PBEsol run on monoclinic CaCu₂SiTe₃S (space group Pc) finished: formation energy per atom = -0.5 eV/atom
r2SCAN run on tetragonal U₂Nb (space group I4/mmm) finished: formation energy per atom = 0.1 eV/atom
r2SCAN run on monoclinic Ni₆Ag₂SnPb₁₁ (space group Pm) finished: formation energy per atom = 0.1 eV/atom
RPA@r²SCAN run on tetragonal Nb₂MoIr (space group P4/mmm) finished: formation energy per atom = -0.3 eV/atom